r²SCAN predicts that NaNb3O8 [Cm] has a high-frequency dielectric constant ε_∞ (r2SCAN) of 4.84.
GGA-PBEsol predicts that Li3 Pd1 Si1 [R3m] has a lowest principal resistivity ρ_min at 300 K (phonon scattering only) of 9.09 μΩ-cm, an electrical resistivity anisotropy ratio (max/min) of 15.42, a phonon contribution to the electrical resistivity at 77 K (Ziman formula) of 1.84 μΩ-cm, a temperature coefficient of the phonon-limited resistivity at 300 K of 0.38 % per K, a Drude scattering time τ at 300 K of 15.2 fs and a ħω_p (PBEsol) of 4.94 eV.
G0W0 with the Bethe-Salpeter equation (from r2SCAN) predicts that Na2 Se4 Sn1 Sr1 [Fmm2] has a lowest zero-momentum exciton energy E_X (G0W0/BSE) of 3.04 eV and a calculated E_b of the optical-gap exciton of 0.32 eV.
GGA-PBEsol gives ZrTiO4 [Pnc2] an ε_inf of 6.03, a frequency of the softest optical mode at the Brillouin-zone center of 103 cm^-1, a maximum zone-center phonon frequency with LO-TO splitting of 806 cm^-1 and a mean polar phonon frequency of 161 cm^-1.